Calculated properties

reaction Ir(MeCp)(cod)* → Ir(cyclo[C(CH2)CHCHCHCH])(cod)* + H* on Ir(111) precovered with 5.6 NH per nm², 1.61 nm² cell, cod: 1,5-cyclooctadiene | harmonic transition-state theory on RPBE//rev-vdW-DF2 (remark: the layer has a lower arrangement that the search missed; the barrier may be too high, as the path starts above the reactants' lowest state; the search may have missed a lower arrangement of the layer; may be too fast, as any rise to the separated fragments isn't counted; the reactant is unbound in this method, so this means little) | log10 of the forward rate coefficient in s⁻¹ at 200 °C -0.9 | log10 of the forward rate coefficient in s⁻¹ at 300 °C 1.5 | log10 of the forward rate coefficient in s⁻¹ at 400 °C 3.2
reaction AlH3(N(CH3)3)* → AlH3* + N(CH3)3* on Al/Ni-terminated NiAl(110) precovered with 3.0 Me-amd per nm², 1.64 nm² cell, Me-amd: N,N'-dimethylacetamidinate | harmonic transition-state theory on rev-vdW-DF2 (remark: this method missed its lab check on clean surfaces' barriers; getting through the layer probably has a higher barrier; may be too fast, as any rise to the separated fragments isn't counted) | log10 of the forward rate coefficient in s⁻¹ at 200 °C 3.6 | log10 of the forward rate coefficient in s⁻¹ at 300 °C 4.8 | log10 of the forward rate coefficient in s⁻¹ at 400 °C 5.6 | log₁₀ of the reaction probability per gas-surface collision at 300 °C, without blocking by the layer -7.8
the reaction RhCl3* → RhCl2* + Cl* on Rh(111) precovered with 5.0 C2H5 per nm², 1.01 nm² cell | harmonic transition-state theory on r2SCAN+rVV10//rev-vdW-DF2 (remark: the same calculation in rev-vdW-DF2 missed its lab check on clean surfaces' barriers; an adsorbed state may be short-lived; it may split as it lands; no saddle, and the path may rise further; the slab's lower magnetic state isn't used; may be too fast, as any rise to the separated fragments isn't counted) | log10 of the forward rate coefficient in s⁻¹ at 200 °C 10.1 | log10 of the forward rate coefficient in s⁻¹ at 300 °C 10.4 | log10 of the forward rate coefficient in s⁻¹ at 400 °C 10.7
reaction Ru(chd)(CO)3* + O* → Ru(CO)3* + cyclo[CH(O)CH2CH2CHCHCH]* on Ru(10-15) precovered with 5.9 O per nm², 1.69 nm² cell, chd: 1,3-cyclohexadiene | harmonic transition-state theory on RPBE//rev-vdW-DF2 (remark: a ligand is bound by another atom than usual; the layer rearranges into a higher form than its reference, and a lower one may exist; an adsorbed state may be short-lived; the barrier may be far too high, as the path may not begin at the reactant's lowest pose; the search may have missed a lower arrangement of the layer; only an estimate, as no saddle converged; may be too fast, as any rise to the separated fragments isn't counted) | log10 of the forward rate constant in site⁻¹ s⁻¹ at 200 °C and unit coverages -5.6 | log10 of the forward rate constant in site⁻¹ s⁻¹ at 300 °C and unit coverages -2.1 | log10 of the forward rate constant in site⁻¹ s⁻¹ at 400 °C and unit coverages 0.3